Calculated properties

Compound & Space group & Theory & Result \\
\hline
RbFeZrF$_7$ & Cmcm & DFT-r2SCAN & largest spin moment on one atom 3.730 μB \\
Li$_2$CrCoP$_2$ & P-4m2 & PET-OMat-S (machine-learned potential) & shear modulus (Hill average) 38.73 GPa; Young's modulus (Hill average) 95.86 GPa; elastic constant C11 116.9 GPa; elastic constant C12 25.05 GPa; elastic constant C13 40.50 GPa; elastic constant C33 101.7 GPa \\